the platinum bismuth telluride PtBi3Te [P21/m, monoclinic] was studied in r2SCAN+rVV10, where its Fermi-level density of states equals 0.29 per eV per atom.

Within DFT-r2SCAN, intermetallic Mg4Ga3 [P-3, trigonal] is found to have a Fermi-level density of states of 0.28 per eV per atom.